PBEsol ΔSCF on r2SCAN+rVV10 geometries run on bare NiSi(010), in the setting Pnma, whose b is the shortest axis, surface Ni atom (bonded to 4 Si, and to Zr of the adsorbate; 0.1 Å below the adsorbate-free surface's top heavy atom) beside intact adsorbed Zr(NEtMe)4, coverage 0.44 per nm² (remark: its lab check passed, but had no case like this; the thin slab distorts; the surface is metastable, as it has a lower form; partly dissociated, with a bond stretched by over 18%) finished: Ni 2p3/2 BE shift from the substrate signal = -0.62 eV